Simulation summary

1. ordered CdTe0.5Se0.5 (P-4m2), Te vacancy (V_Te): r2SCAN+rVV10 with HSE06 band edges (remark: further charges may be stable) (0/2+) transition level above the valence band 0.73 eV, (0/2+) transition level below the conduction band 0.62 eV
2. Ag4Rb2S3 (C2/m), S vacancy (V_S), lattice site 4i, frac. coords [0.03, 0, 0.77]: HSE06 (remark: further charges may be stable) (0/2+) transition level above the valence band 0.52 eV, (0/2+) transition level below the conduction band 0.42 eV